Computed values

bilayer of GaSe-type Ga2SSe (S-Ga-Ga-Se from the bottom) on ZrS2 in AbC AbbA stacking, stacking order: bottom → top, anions: uppercase, in-plane lattices: strained to match; optB86b-vdW (remark: not checked against measurements; sensitive to the choice of valence shells); d_int (distance between the layers' facing atomic planes): 2.971 Å
parallel bilayer of Bi2SeTe2 in AbCaB AbCaB stacking, atomic planes listed from the bottom, A/B/C for anions and a/b/c for cations; r2SCAN+rVV10; d_int (distance between the layers' facing atomic planes): 3.280 Å; interlayer shear frequency ωS in the rigid-layer model: 8.5 cm-1; rigid-layer LBM frequency: 17.4 cm-1